Simulation summary

Cd2Zn5Te7 (space group R3m), neutral Te vacancy (site 4 of 7), 42-atom cell
functional: r2SCAN
average outward breathing displacement of the defect's nearest neighbours: -0.422 angstrom
largest displacement of a host atom: 0.709 angstrom

Ti<sub>2</sub>CSb (space group R-3m, No. 166)
functional: r2SCAN
lattice parameter along the a axis: 3.234 angstrom
length of lattice vector c: 20.13 angstrom